Simulation summary

Q: What does ωB97M-V//ωB97X-D3(BJ) give for the ligand redistribution Ta(CH3)2Br3(g) + Al(CH3)3(g) → Ta(CH3)3Br2(g) + Al(CH3)2Br(g) (remark: not checked against measurements)?
A: The enthalpy change of the reaction at 298 K is -23.0 kJ mol⁻¹, the free enthalpy of reaction Δ_rG at 100 °C and 1 bar is -23.9 kJ mol⁻¹, the free enthalpy of reaction Δ_rG at 200 °C and 1 bar is -24.4 kJ mol⁻¹, the free enthalpy of reaction Δ_rG at 300 °C and 1 bar is -24.9 kJ mol⁻¹ and the free enthalpy of reaction Δ_rG at 400 °C and 1 bar is -25.6 kJ mol⁻¹.

Task: estimate the HISS result for Co on La's site in hexagonal La2O3 in P-3m1 (net spin 6 μB at charge +2 and 5 μB at charge +1) (remark: the same atoms are lower as another defect; the spin is unsure; a lower electronic state was found; such values missed their lab check).
Answer: E(q = +2, R_eq of q = +1) − E(q = +2, R_eq of q = +2) 1.15 eV, HR factor, q = +2, starting at the q = +1 geometry 42, effective harmonic phonon energy of the q = +2 potential energy curve in the +2/+1 configuration coordinate diagram 23 meV, E(q = +1, R_eq of q = +2) − E(q = +1, R_eq of q = +1) 1.24 eV, HR factor, q = +1, starting at the q = +2 geometry 41 and effective harmonic phonon energy of the q = +1 potential energy curve in the +2/+1 configuration coordinate diagram 26 meV